Calculated properties

perturbation theory (r2SCAN) gives epsilon-In<sub>2</sub>S<sub>3</sub> a clamped-ion permittivity ε<sub>∞</sub> used for AMSET transport calculations of 7.9.
perturbation theory (r2SCAN) gives hexagonal Ba<sub>3</sub>GaN<sub>3</sub> in P6<sub>3</sub>/m (temperature: 900, bands: hse06, carriers: electrons, doping: 19) a clamped-ion permittivity ε<sub>∞</sub> used for AMSET transport calculations of 6.8.
perturbation theory (r2SCAN) gives monoclinic MgCd<sub>2</sub>ZnSb<sub>4</sub> in Pc (temperature: 600, bands: hse06, carriers: electrons, doping: 19) a clamped-ion permittivity ε<sub>∞</sub> used for AMSET transport calculations of 18.6.
perturbation theory (r2SCAN) gives monoclinic Cu<sub>2</sub>HgSiTeS<sub>3</sub> in Cm a clamped-ion permittivity ε<sub>∞</sub> used for AMSET transport calculations of 9.6.
perturbation theory (r2SCAN) predicts that orthorhombic CdSbAs in I2<sub>1</sub>2<sub>1</sub>2<sub>1</sub> (temperature: 900, bands: hse06, carriers: holes, doping: 19) has a clamped-ion permittivity ε<sub>∞</sub> used for AMSET transport calculations of 15.2.
perturbation theory (r2SCAN) predicts that Cs2NaPt3IrTe6 in R-3m (temperature: 300, bands: hse06, carriers: holes, doping: 19) has a clamped-ion permittivity ε<sub>∞</sub> used for AMSET transport calculations of 9.8.
perturbation theory (r2SCAN) predicts that rhombohedral KBiTeSe in R3m (temperature: 900, bands: hse06, carriers: holes, doping: 19) has a clamped-ion permittivity ε<sub>∞</sub> used for AMSET transport calculations of 9.3.
perturbation theory (r2SCAN) predicts that monoclinic Se<sub>2</sub>S in P2/c (temperature: 600, bands: hse06, carriers: holes, doping: 19) has a clamped-ion permittivity ε<sub>∞</sub> used for AMSET transport calculations of 7.8.
perturbation theory (r2SCAN) gives orthorhombic PdBr<sub>2</sub> in Pnnm (temperature: 600, bands: hse06, carriers: electrons, doping: 19) a clamped-ion permittivity ε<sub>∞</sub> used for AMSET transport calculations of 6.4.
perturbation theory (r2SCAN) predicts that tetragonal CuHgZnGaTe<sub>4</sub> in I-4 (temperature: 900, bands: hse06, carriers: holes, doping: 19) has a clamped-ion permittivity ε<sub>∞</sub> used for AMSET transport calculations of 11.1.
perturbation theory (r2SCAN) gives tetragonal Ag<sub>2</sub>MgGeTe<sub>4</sub> in I-4 (temperature: 900, bands: hse06, carriers: holes, doping: 19) a clamped-ion permittivity ε<sub>∞</sub> used for AMSET transport calculations of 9.8.
perturbation theory (r2SCAN) predicts that tetragonal BaNiC<sub>2</sub> in P4<sub>1</sub> (temperature: 600, bands: hse06, carriers: holes, doping: 19) has a clamped-ion permittivity ε<sub>∞</sub> used for AMSET transport calculations of 10.7.